DFT results

Task: estimate the revTPSS result for Al7P4Sb2As [P1].
Answer: V/N 23.1 Å^3/atom

Q: What does mBEEF give for CoGe [R-3m]?
A: The V/N is 11.9 Å^3/atom.